Calculated properties

1. Pa(BH4)3 in Fm-3c: hybrid DFT (HSE06) calculated minimum direct energy gap 1.03 eV